First-principles data

compound & symmetry & system & functional & remark & result \\
\hline
ErPS & Pnma & (101)-oriented surface, Er-terminated, with Er and S beneath, from the bulk band edges & DFT (r2SCAN) & 4f levels left out & electron affinity χ 3.9 eV \\
Bi$_2$TeS$_2$ & R3m & $\mathrm{Te_{Bi}}$ defect, Wyckoff site 3a, x = 0, y = 0, z = 0 & DD-RSH-CAM & - & (1+/0) CTL above the VBM 1.08 eV; (1+/0) CTL below the CBM 0.00 eV \\
h-BN & - & $\mathrm{C_{B}}$-$\mathrm{Al_{B}}$ pair & PBE0 & some electrons of Al_B–C_B(-2) may be the host's own; the host may rearrange around Al_B–C_B(-2); some electrons of Al_B(-2) may be the host's own & pair binding energy ($\mathrm{Al_{B}}$′′ + $\mathrm{C_{B}}^{×}$ → ($\mathrm{Al_{B}}$–$\mathrm{C_{B}}$)′′, energy cost of separating the pair) 0.28 eV \\
beta-MnO$_2$ & P4$_2$/mnm & (100)-oriented surface, O-terminated, with Mn beneath, from the bulk band edges & hybrid DFT (HSE06) & - & ionization potential 8.7 eV \\
silver hafnium fluoride Ag$_3$Hf$_2$F$_{14}$ & P$\bar{1}$ & (110)-oriented surface, F-terminated, with Ag beneath & DFT (r2SCAN) & - & unoccupied surface-state depth (E$_c$ − E$_{ss}$) 0.38 eV; mean tensile surface stress (τ$_{11}$ + τ$_{22}$)/2 0.2 N/m \\
A-La$_2$O$_3$ & - & $\mathrm{Hf_{La}}$-$\mathrm{Ge_{La}}$ pair & PBE0 & the host may rearrange around Ge_La–Hf_La(0) & pair binding energy ($\mathrm{Ge_{La}}$′ + $\mathrm{Hf_{La}}^{•}$ → ($\mathrm{Ge_{La}}$–$\mathrm{Hf_{La}}$)$^{×}$, energy cost of separating the pair) 0.53 eV \\
strontium nickel fluoride SrNiF$_6$ & R$\bar{3}$m & (01$\bar{1}$2)-oriented surface, F-terminated, with 2 F beneath, from the bulk band edges & hybrid DFT (HSE06) & - & electron affinity χ 6.8 eV \\
titanium ruthenium oxide TiRu$_7$O$_{16}$ & Immm & $\mathrm{V_{Ti}}^{×}$ defect, Ti-rich limit & DFT (r2SCAN) & - & defect formation energy (no ionic relaxation) 11.75 eV; total moment difference (final − initial) -0.4 μ_B \\
BaAu2GeS4 & C2221 & (001) surface, ending in half a plane of Ba over S & DFT (r2SCAN) & - & surface energy per unit area 0.4 J m-2 \\
hafnium zirconium oxide HfZrO$_4$ & Pc & $\mathrm{Mg_{Hf}}$-$\mathrm{La_{Zr}}$ pair, ordered alloy phase & hybrid DFT (HSE06) & - & metastable (2-/3-) CTL above the VBM 1.39 eV; metastable (2-/3-) CTL below the CBM 4.19 eV \\
Y2O3 & - & Ga migration by the vacancy mechanism, bixbyite, on Y's site, paired with a vacancy of Y, charge -3 & DFT (r2SCAN) & this method missed its lab check & E$_m$ (3D) 2.27 eV \\
Bi₂Ir(100) surface & P2₁/c & Bi termination above Ir & r2SCAN+rVV10 & - & vertical relaxation of surface bismuth (negative towards the centre of the slab) -0.07 Å \\
α-Ge$_3$N$_4$ & - & $\mathrm{V_{N}}$ defect, 6c site (0.0, 0.68, 0.04) & hybrid DFT (HSE06) & further charges may be stable & (1+/0) CTL above the VBM 1.90 eV; (1+/0) CTL below the CBM 1.89 eV; (0/1-) CTL above the VBM 2.43 eV; (0/1-) CTL below the CBM 1.37 eV \\
lanthanum iridium boride LaIr$_4$B$_4$ & P4$_2$/n & (130)-oriented surface, B-terminated, with B and Ir beneath & DFT (r2SCAN) & - & work function Φ 4.4 eV \\
4H-SiC & - & As diffusing interstitially, singly positive, unpaired electrons: 2 & DFT (r2SCAN) & If the spin changes on the way, to 0 unpaired electrons, the barrier in HSE06 could be as low as 3.06 eV; this method missed its lab check & migration barrier in the (0 0 1) plane 3.22 eV \\
cadmium zinc oxide CdZn$_3$O$_4$ & Pmn2$_1$ & $\mathrm{Tb_{Cd}}$ defect, in the growth regime where the defect forms most readily & r2SCAN with HSE06 band edges & further charges may be stable & E$_f$(q = +1, E$_F$ = E$_{VBM}$) -1.63 eV; E$_f$(q = 0, E$_F$ = E$_{VBM}$) 0.33 eV \\